Calculated properties

DFT (r2SCAN) predicts that Cr2TaNbF12 (space group No. 139) has a ρ of 3.917 g/cm³, an average nearest-neighbor distance of 1.970 Å, a unit-cell parameter a of 5.680 Å, a lattice parameter c of 15.92 Å, an average nearest-neighbor distance around Ta (CN = 6) of 1.964 Å and an average nearest-neighbor distance around Nb (CN = 6) of 2.051 Å.